tetragonal SrCd2Ge2 [No. 139], (1 0 0)-oriented surface, 4.5 Å film by DFT (PBEsol) → surface energy 0.75 J/m²
tetragonal Ir2Rh [No. 139], (1 0 0)-oriented surface, 6.7 Å film by DFT (r2SCAN) → surface energy 2.93 J/m²
hexagonal AlB2 [No. 191], (10-11)-oriented surface, 10.2 Å film by DFT (PBEsol) → surface energy 1.77 J/m²
tetragonal CeCoGe3 [No. 107], (1 0 0)-oriented surface, 6.4 Å film by DFT (r2SCAN) (remark: doubtful: the cell isn't fully relaxed) → surface energy 1.01 J/m²
orthorhombic Sr3MgIn [No. 63], (0 0 1)-oriented surface, 8.7 Å film by hybrid DFT (HSE06) (remark: doubtful: it includes the strain energy of another functional's geometry) → surface energy 0.50 J/m²
tetragonal ScTiTaO6 [No. 102], (1 0 0)-oriented surface, 4.7 Å film by GAM (remark: doubtful: it includes the strain energy of another functional's geometry) → surface energy 0.68 J/m²
YTlSeTe [P-6m2], (11-20) surface, 10.5 Å film by PET-OMAD-S (machine-learned potential) → surface energy 0.53 J/m²
Mo3Co3Al2 [R32], (10-10) surface, 10.0 Å film by DFT (PBEsol) → surface energy 2.45 J/m²
monoclinic Sc2Te [No. 12], (1 0 0)-oriented surface, 22.5 Å film by DFT (PBEsol) → surface energy 0.63 J/m²
rhombohedral Ba4Au3 [No. 166], (10-11)-oriented surface, 9.4 Å film by DFT (PBEsol) → surface energy 0.49 J/m²
Mo2Ru3Ni [P3m1], (11-20) surface, 8.1 Å film by DFT (PBEsol) → surface energy 3.02 J/m²
tetragonal CaRh2Al2 [No. 127], (1 0 0)-oriented surface, 3.7 Å film by hybrid DFT (HSE06) (remark: doubtful: it includes the strain energy of another functional's geometry) → surface energy 1.91 J/m²
rhombohedral In5AsSb4 [No. 166], (11-20)-oriented surface, 4.2 Å film by DFT (PBEsol) → surface energy 0.38 J/m²
tetragonal BaLaAu4 [No. 119], (1 0 0)-oriented surface, 8.4 Å film by r²SCAN+SOC (remark: doubtful: it includes the strain energy of another functional's geometry) → surface energy 0.82 J/m²
orthorhombic Zr2AuB2 [No. 65], (1 1 0)-oriented surface, 9.1 Å film by optB88-vdW (remark: doubtful: it includes the strain energy of another functional's geometry) → surface energy 2.63 J/m²
monoclinic PbTiO3 [No. 12], (0 1 0)-oriented surface, 3.8 Å film by SevenNet-0 (machine-learned potential) → surface energy 0.23 J/m²
rhombohedral Pb5STe4 [No. 166], (11-20)-oriented surface, 4.5 Å film by rSCAN (remark: doubtful: it includes the strain energy of another functional's geometry) → surface energy 0.21 J/m²
monoclinic BaSrCrO4 [No. 11], (0 1 0)-oriented surface, 11.5 Å film by HISS (remark: doubtful: it includes the strain energy of another functional's geometry) → surface energy 0.50 J/m²
orthorhombic ZrAuGa [No. 62], (0 1 0)-oriented surface, 8.0 Å film by DFT (r2SCAN) → surface energy 1.90 J/m²
tetragonal W4Ir5Zn [No. 123], (1 0 1)-oriented surface, 11.0 Å film by MACE-MPA-0 (machine-learned potential) → surface energy 2.84 J/m²
tetragonal La2Y4Sn3O2 [No. 139], (1 0 1)-oriented surface, 13.7 Å film by vdW-DF2 (remark: doubtful: it includes the strain energy of another functional's geometry) → surface energy 0.91 J/m²
Ni2Cu4Al [R3m], (11-20) surface, 3.8 Å film by PET-OMat-S (machine-learned potential) → surface energy 1.72 J/m²
orthorhombic VNi5 [No. 65], (1 0 0)-oriented surface, 7.0 Å film by MEAM (force field) → surface energy 2.11 J/m²
monoclinic CdZn2O3 [No. 9], (0 1 0)-oriented surface, 5.0 Å film by SevenNet-0 (machine-learned potential) → surface energy 0.78 J/m²
hexagonal PtPd5 [No. 187], (11-20)-oriented surface, 6.8 Å film by r²SCAN+SOC (remark: doubtful: it includes the strain energy of another functional's geometry) → surface energy 1.78 J/m²
orthorhombic BaYAgSe3 [No. 63], (1 1 0)-oriented surface, 12.1 Å film by hybrid DFT (HSE06) → surface energy 0.55 J/m²
tetragonal Ni3Fe [No. 123], (1 1 0)-oriented surface, 3.5 Å film by PBEsol+SOC → surface energy 2.59 J/m²
tetragonal Fe5WSi4 [No. 123], (1 1 0)-oriented surface, 7.7 Å film by DFT (PBEsol) → surface energy 2.59 J/m²
Ti5Au2Al [I4/mmm], (100) surface, 6.0 Å film by HSEsol (remark: doubtful: it includes the strain energy of another functional's geometry) → surface energy 1.98 J/m²
tetragonal Cu4As [No. 87], (1 1 0)-oriented surface, 12.3 Å film by HSEsol (remark: doubtful: it includes the strain energy of another functional's geometry) → surface energy 1.43 J/m²
Ir2Co [C2/m], (100) surface, 18.6 Å film by DFT (r2SCAN) → surface energy 2.96 J/m²
GaAl2As3 [Pmn21], (100) surface, 12.1 Å film by PBEsol+D3(BJ) (remark: doubtful: it includes the strain energy of another functional's geometry) → surface energy 1.04 J/m²